First-principles data

| crystal | symmetry | system | theory | remark | result | experiment |
|---|---|---|---|---|---|---|
| zirconium platinum carbide (Zr5Pt3C) | P6_3/mcm | - | DFT (r2SCAN) | - | net moment 0.00 μB per atom | - |
| FeIr intermetallic | Pm-3m | - | DFT (r2SCAN) | - | density 15.41 g/cm³; cohesive energy 6.09 eV/atom; states at Fermi level 0.24 per eV per atom | - |
| manganese iron oxide (MnFe2O4) | Cmcm | - | the RPA on the spins' coupling (on r2SCAN+U's orbitals) | - | lead of parallel spins by the RPA -128 meV per magnetic atom | - |
| TiBO3 | C2/c | double counting: following, bands: r2scan, kelvin: 600 | r2SCAN+DMFT at 600 K, paramagnetic | - | gap of the paramagnet by DMFT 1.7 eV; paramagnet's largest lasting local moment along one axis by DMFT 0.98 μB; largest instantaneous local moment along one axis by DMFT 1.29 μB | - |
| IrSiP | Pmn21 | - | DFT (r2SCAN) | - | density 9.17 g/cm³; energy above competing phases 81 meV/atom; cohesive energy 5.69 eV/atom | - |
| barium iron oxide (Ba12Fe14O33) | I-4 | - | r2SCAN+U | - | largest atomic moment 3.71 μB; magnetisation 0.10 T; lead of parallel spins over the best other order -249 meV per magnetic atom | - |
| gadolinium bismuth oxide (GdBiO3) | P6_3cm | - | DFT (r2SCAN) | - | density 8.41 g/cm³; energy above competing phases 147 meV/atom; cohesive energy 5.35 eV/atom | - |
| lead copper oxide (PbCuO2) | P-3m1 | - | r2SCAN+U+rVV10 | - | density 7.48 g/cm³; energy above competing phases 155 meV/atom | - |
| AlGeSe | R-3m | - | r2SCAN+rVV10 | - | volume 24.2 Å³ per atom | - |
| actinium nickel oxide (AcNiO3) | Pm-3m | - | DFT (r2SCAN) | - | bulk modulus 190 GPa | - |
| V4Mn intermetallic | I4/m | - | DFT (r2SCAN) | the magnetic order is undecided | largest atomic moment 0.54 μB; magnetisation 0.15 T; size of the spin polarisation at Fermi level 24 %; lead of parallel spins over the best other order -1 meV per magnetic atom | - |
| K5In7 | P4/mmm | - | DFT (r2SCAN) | - | bulk modulus 15 GPa | - |
| iridium boride (IrB) | P-6m2 | (21-31) slab | DFT (r2SCAN) | - | surface energy 2.06 J/m² | - |
| Ba2MgSe4 | C222 | (021) surface | r2SCAN+rVV10 | - | surface energy 0.43 J/m² | - |
| CrAgIn8 | Pm-3m | - | DFT (r2SCAN) | - | largest atomic moment 3.35 μB; magnetisation 0.00 T; size of the spin polarisation at Fermi level 0.00 %; lead of parallel spins over the best other order -19 meV per magnetic atom | - |
| K4Ba4Ti3SnRu4O24 | P-43m | - | DFT (r2SCAN) | - | density 5.85 g/cm³; energy above competing phases 29 meV/atom; cohesive energy 5.33 eV/atom | - |
| barium zinc selenide (Ba2ZnSe3) | Pnma | without spin polarization | DFT (r2SCAN) | - | density 5.29 g/cm³; cohesive energy 4.07 eV/atom | - |
| V4Si4O13 | P-1 | - | r2SCAN+U | - | energy of formation -2.73 eV per atom | - |
| zinc-blende InSb | F-43m | - | the RPA on formation and cohesion (on r2SCAN's orbitals) | - | formation energy by the RPA -0.16 eV per atom; cohesive energy by the RPA 2.76 eV per atom | formation enthalpy -30.5 kJ/mol, or -0.158 eV/atom (298.15 K), cohesive energy 523 kJ/mol (enthalpy of atomization) |
| VCu2Zn intermetallic | Pmmm | - | DFT (r2SCAN) | - | energy of formation -0.05 eV per atom | - |
| In3As4F9 | R-3m | start: HSE06 | G₀W₀@HSE06 | - | least direct gap by G0W0 from HSE06 2.35 eV; excess of the least direct gap over the band gap by G0W0 from HSE06 0.00 eV | - |
| AlMo3N5 | Pca21 | - | DFT (r2SCAN) | - | volume 10.1 Å³ per atom | - |
| thulium platinum scandium oxide (TmPtScO5) | Pbam | - | DFT (r2SCAN) | - | volume 11.5 Å³ per atom | - |
| barium zinc titanium nitride (BaZnTi2N4) | Pc | - | DFT (r2SCAN) | - | net moment 0.00 μB per atom | - |